- (0001)-oriented β-Si3N4 with 6.0 NH2 and 6.0 NH surface species per nm², band of the Si-N stretch of NH2 bonded to Si (mixed with the motion of the slab's own bonds; 7 modes per cell) at the reacting site before the step N-H* + HfI4 → N-HfI3* + HI, 1.5 nm² cell: rev-vdW-DF2 (remark: not checked against measurements) IR intensity per cell with the field normal to the surface 140 km/mol